Task: estimate the r2SCAN+rVV10 result for scandium-doped HfO₂ in the polar Pca2_1 phase, Sc on 6.25% of cation sites with compensating V_O on 1.56% of O sites ((111) layer strained biaxially by -2%, random alloy modelled by a single Hf₃₀Sc₂O₆₃ SQS, no domain walls, long axis as 1 and polarization direction as 3, fluorite taken as the nonpolar reference) (remark: not checked against measurements).
Answer: d33,f (clamped film, out-of-plane) -2.28 pm/V

Task: estimate the r²SCAN result for HfO₂ (Pca2₁) doped with Ce at 6.25% of the cation sublattice ((001) layer strained biaxially by +3%, random alloy modelled by a single Hf₃₀Ce₂O₆₄ SQS, no domain walls, long axis as 1 and polarization direction as 3, fluorite taken as the nonpolar reference) (remark: not checked against measurements).
Answer: d33,f (clamped film, out-of-plane) -9.84 pm/V

Q: What does r2SCAN+rVV10 give for ferroelectric Pca21-phase ZrO₂ with uncompensated V_O (3.12% of O sites) ((111) film, biaxial misfit strain 0%, Zr₃₂O₆₂ computational cell, one domain, axis 1 longest, P defined relative to fluorite and pointing along axis 3) (remark: not checked against measurements)?
A: The d33,f (clamped film, out-of-plane) is -2.19 pm/V.

Q: What does LDA give for strontium-doped Hf₀.₅Zr₀.₅O₂ in the polar Pca2_1 phase, Sr on 3.12% of cation sites with compensating V_O on 1.56% of O sites ((001) layer strained biaxially by -1%, random alloy modelled by a single Zr₁₆Hf₁₅SrO₆₃ SQS, no domain walls, long axis as 1 and polarization direction as 3, fluorite taken as the nonpolar reference) (remark: not checked against measurements)?
A: The d33,f (clamped film, out-of-plane) is -3.58 pm/V.

Q: What does LDA give for orthorhombic Pca2₁ HfO₂ (biaxially strained (+2%) (101) film, monodomain state, direction 1 the long axis and direction 3 the polar axis, with P measured from fluorite) (remark: not checked against measurements)?
A: The d33,f (clamped film, out-of-plane) is -2.06 pm/V.

Q: What does r²SCAN give for polar orthorhombic (Pca21) ZrO2 with uncompensated vacancies on 1.56% of the O sites ((001) film at 0% biaxial strain, Zr32O63 cell, single domain, axis 1 the long one and 3 along the polarization as counted from fluorite) (remark: not checked against measurements)?
A: The d33,f (clamped film, out-of-plane) is -4.55 pm/V.

Q: What does r²SCAN give for barium-doped Hf₀.₅Zr₀.₅O₂ in the polar Pca2_1 phase, Ba on 3.12% of cation sites with compensating V_O on 1.56% of O sites ((111) layer strained biaxially by -1%, random alloy modelled by a single Zr₁₆Hf₁₅BaO₆₃ SQS, no domain walls, long axis as 1 and polarization direction as 3, fluorite taken as the nonpolar reference) (remark: not checked against measurements)?
A: The d33,f (clamped film, out-of-plane) is -3.47 pm/V.

Q: What does LDA give for wurtzite AlN alloyed with Mg and Hf at 25% and 25% of the cation sites, respectively (cell and ions relaxed to zero stress, one Al₂₄Mg₁₂Hf₁₂N₄₈ SQS cell, single ferroelectric domain) (remark: the same calculation in r2SCAN+rVV10 missed its lab check)?
A: The effective piezoelectric coefficient d33,f of a clamped film along c is 26.90 pm/V.

Task: estimate the GGA-PBEsol result for gadolinium-doped ZrO₂ in the polar Pca2_1 phase, Gd on 6.25% of cation sites with compensating V_O on 1.56% of O sites ((001) layer strained biaxially by -3%, random alloy modelled by a single Zr₃₀Gd₂O₆₃ SQS, no domain walls, long axis as 1 and polarization direction as 3, fluorite taken as the nonpolar reference) (remark: not checked against measurements; functionals disagree widely).
Answer: d33,f (clamped film, out-of-plane) 0.74 pm/V

Task: estimate the r²SCAN result for wurtzite-structure AlN with 50% of its cation sites occupied by Sc ((0001) thin film under 0% biaxial strain, one quasirandom Al₂₄Sc₂₄N₄₈ supercell, monodomain state) (remark: not checked against measurements).
Answer: d33,f (clamped film, out-of-plane) 27.74 pm/V

Q: What does LDA give for wurtzite AlN alloyed with Ca and Ti at 8.33% and 8.33% of the cation sites, respectively ((0001) thin film under 0% biaxial strain, one quasirandom Al₄₀Ca₄Ti₄N₄₈ supercell, monodomain state) (remark: the same calculation in r2SCAN+rVV10 missed its lab check)?
A: The d33,f (clamped film, out-of-plane) is 6.59 pm/V.

Q: What does r²SCAN give for wurtzite AlN alloyed with Mg and Si at 8.33% and 8.33% of the cation sites, respectively ((0001) thin film under -1% biaxial strain, one quasirandom Al₄₀Mg₄Si₄N₄₈ supercell, monodomain state) (remark: the same calculation in r2SCAN+rVV10 missed its lab check)?
A: The d33,f (clamped film, out-of-plane) is 3.23 pm/V.

Task: estimate the r²SCAN result for wurtzite-structure Al₀.₆₇Sc₀.₃₃N with 8.33% of its cation sites occupied by La ((0001) thin film under +2% biaxial strain, one quasirandom Al₂₈Sc₁₆La₄N₄₈ supercell, monodomain state) (remark: the same calculation in r2SCAN+rVV10 missed its lab check).
Answer: d33,f (clamped film, out-of-plane) 15.95 pm/V

Task: estimate the r²SCAN result for wurtzite-structure ZnO with 8.33% of its cation sites occupied by Ca ((0001) thin film under -3% biaxial strain, one quasirandom Zn₄₄Ca₄O₄₈ supercell, monodomain state) (remark: the same calculation in r2SCAN+rVV10 missed its lab check).
Answer: d33,f (clamped film, out-of-plane) 3.84 pm/V

Task: estimate the r²SCAN result for wurtzite AlN alloyed with Ca and Ti at 16.7% and 16.7% of the cation sites, respectively ((0001) thin film under +3% biaxial strain, one quasirandom Al₃₂Ca₈Ti₈N₄₈ supercell, monodomain state) (remark: the same calculation in r2SCAN+rVV10 missed its lab check).
Answer: d33,f (clamped film, out-of-plane) 11.19 pm/V

Q: What does r2SCAN+rVV10 give for polar orthorhombic (Pca21) HfO2 with Mg on 3.12% of the cation sites and compensating vacancies on 1.56% of the O sites ((111) film at 0% biaxial strain, one quasi-random Hf31MgO63 cell, single domain, axis 1 the long one and 3 along the polarization as counted from fluorite) (remark: not checked against measurements)?
A: The d33,f (clamped film, out-of-plane) is -1.56 pm/V.